Simulation summary

According to r²SCAN+rVV10, In4SbSe3 (No. 139) (remark: metallic, and in good metals electrons carry most of the heat) has a bulk over shear modulus of 2.31, a longitudinal sound speed of 3.79 km/s, a transverse sound speed of 1.99 km/s, a mean sound speed of 2.22 km/s, a Debye temperature of 225 K and a minimum lattice thermal conductivity of 0.50 W/(m K).
At the r2SCAN level, skutterudite PrRu4Sb12 (remark: metallic, and in good metals electrons carry most of the heat) shows a bulk over shear modulus of 1.89, a longitudinal sound speed of 4.65 km/s, a transverse sound speed of 2.59 km/s, a mean sound speed of 2.89 km/s, a Debye temperature of 298 K and a minimum lattice thermal conductivity of 0.66 W/(m K). When it is measured, the Debye temperature is 232 K (filled skutterudite, calorimetric, specific heat).